{"formula": "Ga₂Mo", "sg": "Cmcm", "case": "(010)-oriented surface", "xc": "r2SCAN", "E_ads(H) from r2SCAN [eV]": -0.23}
{"formula": "Li26YAu27", "sg": "Pm-3m", "case": "(110) surface, slab: large", "xc": "r2SCAN", "E_ads(H) from r2SCAN [eV]": -0.15, "E_ads(S) from r2SCAN [eV]": -1.56, "r2SCAN-calculated ΔΔE_ads(H − S) [eV]": 1.41}
{"formula": "Mn₂Si", "sg": "P4/nmm", "case": "(001)-oriented surface, slab: large", "xc": "r2SCAN", "E_ads(H) from r2SCAN [eV]": -0.60, "E_ads(Cl) from r2SCAN [eV]": -1.59, "r2SCAN-calculated ΔΔE_ads(H − Cl) [eV]": 0.99}
{"formula": "CdHg₃Pd₄", "sg": "I4/mmm", "case": "(114)-oriented surface, slab: large", "xc": "r2SCAN", "E_ads(H) from r2SCAN [eV]": -0.27, "E_ads(O) from r2SCAN [eV]": 1.72, "r2SCAN-calculated ΔΔE_ads(H − O) [eV]": -1.99}